Simulation summary

interstitial O at the asymmetric 61.9° grain boundary (1 -5 5)/(-7 -1 1) (Σ17) in bcc Mo, site ranked 32 of 60 from the most stable by a learned potential, 0.71 solute atoms per nm² | RPBE (remark: not checked against measurements) | segregation energy from its most stable site in bulk Mo (negative if bound): -1.08 eV